Calculated properties

At the DFT (PBEsol) level, SrPbZr2O6 (I-42m) (remark: doubtful) shows a hole eff. mass (directional harmonic avg.) of 1.627 m₀.
At the WC level, GeSiO4 (P63) shows a hole eff. mass (directional harmonic avg.) of 2.100 m₀.
At the GLLB-SC level, monoclinic WMoS4 (tungsten molybdenum sulfide) (Cm, monoclinic) (-3.6% biaxial strain in the (100) plane) shows a hole eff. mass (directional harmonic avg.) of 0.945 m₀.
According to DFT (PBEsol), monoclinic Na5InS4 (sodium indium sulfide) (P2_1/m, monoclinic) (-0.75% biaxial strain in the (010) plane) has a hole eff. mass (directional harmonic avg.) of 0.629 m₀, a strain energy E_s of 0.397 meV per atom and an average in-plane stress (tensile positive) of -0.265 GPa.
At the DFT (r2SCAN) level, rhombohedral MoSeTe (R3m, rhombohedral) shows a hole eff. mass (directional harmonic avg.) of 0.985 m₀.
According to DFT (r2SCAN), monoclinic GeO7SiY2 (Cm, monoclinic) (-3% uniaxial strain along [010], other dimensions held) (remark: doubtful) has a hole eff. mass (directional harmonic avg.) of 2.497 m₀.
According to DFT (PBEsol), rhombohedral Ge3N8Si3 (R3, rhombohedral) (remark: doubtful) has a hole eff. mass (directional harmonic avg.) of 1.476 m₀.
According to DFT (PBEsol), monoclinic As3Ga5InP3 (Pm, monoclinic) has a hole eff. mass (directional harmonic avg.) of 0.315 m₀.
According to vdW-DF-cx, orthorhombic LiLa4CuO8 (lithium lanthanum copper oxide) (Cmmm, orthorhombic) has a hole eff. mass (directional harmonic avg.) of 1.803 m₀.
According to DFT (r2SCAN), orthorhombic LuTaO4 (lutetium tantalum oxide) (Imm2, orthorhombic) (remark: doubtful) has a hole eff. mass (directional harmonic avg.) of 1.303 m₀.
According to DFT (PBE), trigonal CsTlSnF6 (cesium thallium tin fluoride) (P3m1, trigonal) (remark: doubtful) has a hole eff. mass (directional harmonic avg.) of 3.124 m₀.
According to DFT (r2SCAN), HfSnSi2O8 (I-4m2) has a hole eff. mass (directional harmonic avg.) of 2.342 m₀.
At the BLYP level, alpha-N4Si3 shows a hole eff. mass (directional harmonic avg.) of 1.450 m₀.
At the DFT (PBE) level, monoclinic LuNbO4 (lutetium niobium oxide) (P2_1, monoclinic) (remark: doubtful) shows a hole eff. mass (directional harmonic avg.) of 1.910 m₀.
At the rev-vdW-DF2 level, trigonal SnPtS4 (tin platinum sulfide) (P-3m1, trigonal) shows a hole eff. mass (directional harmonic avg.) of 1.151 m₀.
At the GLLB-SC level, TiSiO4 (I41md) (+0.75% biaxial strain in the (100) plane) shows a hole eff. mass (directional harmonic avg.) of 1.915 m₀.
At the DFT (PBE) level, In2Sc4BN7 (Imm2) (remark: doubtful) shows a hole eff. mass (directional harmonic avg.) of 0.596 m₀.
According to DFT (r2SCAN), tetragonal Ba2ZnN2 (barium zinc nitride) (I4/mmm, tetragonal) (-1% biaxial strain in the (100) plane) (remark: doubtful) has a hole eff. mass (directional harmonic avg.) of 0.693 m₀.
At the DFT (PBE) level, monoclinic Bi2Ge2Te5 (Cm, monoclinic) (remark: doubtful: the gap is so narrow that the bands may be inverted) shows a hole eff. mass (directional harmonic avg.) of 0.285 m₀.
At the DFT (r2SCAN) level, rhombohedral CdCs2O6SSe (R3m, rhombohedral) (at 4.5 GPa) (remark: doubtful) shows a hole eff. mass (directional harmonic avg.) of 2.278 m₀.
According to DFT (PBEsol), orthorhombic KLaTi2O6 (potassium lanthanum titanium oxide) (Amm2, orthorhombic) (+1% uniaxial strain along [100]) (remark: doubtful) has a hole eff. mass (directional harmonic avg.) of 1.176 m₀.
According to DFT (r2SCAN), a freestanding sheet of Bi2SbScTe6 has a hole eff. mass (directional harmonic avg.) of 0.933 m₀.
At the DFT (PBEsol) level, natisite-type Li2O5SiTi shows a hole eff. mass (directional harmonic avg.) of 1.497 m₀.
At the PBEsol+D3 level, monoclinic GaIn3Se3Te (Pm, monoclinic) (-1.5% biaxial strain in the (001) plane) shows a hole eff. mass (directional harmonic avg.) of 0.185 m₀.
According to DFT-LDA, tetragonal MgZn4O5 (magnesium zinc oxide) (I-4m2, tetragonal) has a hole eff. mass (directional harmonic avg.) of 0.523 m₀.
At the DFT-LDA level, NaPbZrNbO6 (F-43m) (remark: doubtful) shows a hole eff. mass (directional harmonic avg.) of 1.650 m₀.
At the AM05 level, tetragonal LiO6SbZr2 (P4/mmm, tetragonal) (remark: doubtful) shows a hole eff. mass (directional harmonic avg.) of 1.664 m₀.
According to TPSS, GeSi2N4 (R3m) (at 16 GPa) has a hole eff. mass (directional harmonic avg.) of 0.849 m₀.
At the optB88-vdW level, W4SSe6Te (Cm) shows a hole eff. mass (directional harmonic avg.) of 0.897 m₀.
According to DFT (r2SCAN), hexagonal NaNbS2 (sodium niobium sulfide) (P6_3/mmc, hexagonal) has a hole eff. mass (directional harmonic avg.) of 0.633 m₀.
According to optB88-vdW, CdSnO2 (P21/m) has a hole eff. mass (directional harmonic avg.) of 0.948 m₀.
At the DFT (PBE) level, orthorhombic Ca2ZrSnO6 (calcium zirconium tin oxide) (Pmm2, orthorhombic) (remark: doubtful) shows a hole eff. mass (directional harmonic avg.) of 1.701 m₀.